| Compound | Space group | System | Method | Remark | Result |
|---|---|---|---|---|---|
| Hf2V3Mn | R-3m | - | DFT-PBEsol | - | volume per atom 15.1 Å³/atom |
| CuCdCa | P4/nmm | - | DFT (r2SCAN) | - | c-axis resistivity–mean free path product 24.57 10⁻¹⁶ Ω m² |
| In2BiCsBr6 | R3 | - | AM05 | - | calculated minimum direct energy gap 2.236 eV |
| W3Hf2Ta | P4/mmm | with the lattice vectors of TaNb2W3 | hybrid DFT (HSE06) | - | lowest optical phonon frequency at Γ (imaginary shown as negative) 58.92 cm^-1 |
| Al3Sr2 | Fdd2 | - | DFT-PBEsol | - | bulk elastic modulus 40 GPa |
| AlZr2Mg | I4/mmm | - | r²SCAN+SOC | - | calculated E_gap 0.00 eV |
| Cd2ZnMgTe4 | Pm | - | PET-OMAD-S (machine-learned potential) | - | Hill-averaged shear modulus GH 14.50 GPa; Young's modulus (Voigt–Reuss–Hill average) 38.83 GPa; ω_max(Γ) of the simulation cell 256.8 cm^-1; mixing enthalpy with respect to Pmc21 MgCdTe2 and Pmc21 ZnCdTe2 5.118 meV/atom; Poisson's ratio from the Hill-averaged bulk and shear moduli 0.339; longitudinal sound velocity vl (polycrystalline) 3.355 km/s |
| CdBa2O3 | C2/c | with the lattice vectors of Ba2ZnO3 | DFT (r2SCAN) | - | ⟨dNN⟩ 2.247 Å; average distance from the Cd site to its 4 nearest neighbors 2.132 Å |
| HgPt2La2 | Immm | with the lattice vectors of La2Pt2Zn | DFT-PBEsol | - | ⟨dNN⟩ 2.805 Å; average distance from the Hg site to its 4 nearest neighbors 2.722 Å |
| FeCo2Ga | Fm-3m | +2.4% biaxial strain in the (001) plane | DFT (LDA) | - | electronic DOS in a window of about ±0.2 eV centered on the Fermi energy 0.368 states/eV per atom; ⟨vF⟩ 4.940 10⁵ m/s; electron spin polarization in an energy window around EF 20.08 %; maximum local spin moment 2.890 Bohr magnetons |
| VHf3C4 | Pm-3m | - | DFT-PBEsol | - | Poisson's ratio from the Hill-averaged bulk and shear moduli 0.205; longitudinal sound velocity vl (polycrystalline) 6.684 km/s; aggregate shear-wave velocity VS 4.070 km/s; Debye temperature from elastic constants 593.6 K |
| Sn2PdBa | R-3m | - | MACE-MPA-0 (machine-learned potential) | without LO-TO splitting | top zone-centre optical mode 138 cm^-1 |
| Al2GaP3 | Imm2 | external pressure of 8 GPa | DFT-PBEsol | - | volume per atom 18.8 Å³/atom |
| Rb2KInI3Br | Pm | - | mTASK | doubtful | reciprocal of the direction-averaged inverse hole effective mass 2.183 mₑ |
| VTi4HfN6 | P3m1 | - | DFT-PBEsol | - | bulk elastic modulus 299 GPa |
| RbPSSe2 | Immm | - | DFT-PBEsol | doubtful | reciprocal of the direction-averaged inverse hole effective mass 0.676 mₑ |